Calculated properties

Q: What does a mean-field microkinetic model on r2SCAN+rVV10//rev-vdW-DF2 (worse than guessing on published processes) give for thermal ALD of Rh on Rh(100) from Rh(MeCp)(chd), then H2 (doses: 10 Pa for 2 s then 100 Pa for 10 s, with 5 s purges, chd: 1,3-cyclohexadiene) (remark: this model missed its lab check; the model has no sink for the precursor's carbon, so any that stays limits growth; no growth of Rh; that may be false, as this functional puts deposition too far uphill)?
A: The net Rh growth per cycle (200 °C) is 0.14 atoms/nm².